Computed values

r2SCAN+rVV10 predicts that the ligand transfer O* + CCl4 → O-CCl3* + Cl*, which hands Cl to a top Hf atom (originally bonded to 5 O) on clean a-HfO2 (surface area of 1.19 nm² per cell) (remark: one patch of a glass that a learned potential made) has a new Cl–Hf bond length in the product of 2.36 angstrom and a new C–O bond length in the product of 1.34 angstrom.
r2SCAN gives Si at the Σ9 (114)[1-10] symmetric tilt grain boundary in fcc Ir (one solute atom per 1.25 nm²) (remark: this method missed its lab check) a solute segregation energy to the lowest-energy site from a substitutional site in bulk Ir (negative if bound) of -0.89 eV.